Simulation summary

| compound | space group | case | method | theoretical electronic band gap [eV] | expt. |
|---|---|---|---|---|---|
| CuSbS2 | C2/c | (110) surface, 14.7 Å film | sX-LDA | 0.71 | bulk CuSbS2 (phase not stated): band gap = 1.55 eV (300 K, indirect, optical absorption) |
| ordered InP0.5Sb0.5(100) surface | C2, #5 | 4.4 Å film | DFT (LDA) | 1.39 | - |